Calculated properties

compound & case & theory & remark & result \\
\hline
α-In2Se3-type monolayer of In2S3 in its polar form & the polar form is taken with its fourfold metal below and sixfold above, in an applied vertical field D/ε0, positive upward, atoms held fixed & HSE06 on r²SCAN+rVV10 geometries & not checked against measurements & electronic contribution to the vertical polarizability per unit area over ε_0 (field derivative of the potential step) 7.62 Å \\
gaseous VCl3(NHMe) & name: trichloro(methylamido)vanadium & ωB97M-V//ωB97X-D3(BJ) & not checked against measurements & EA_vert 2.59 eV; adiabatic electron affinity (EA_a) 3.19 eV; VDE (anion) 3.63 eV \\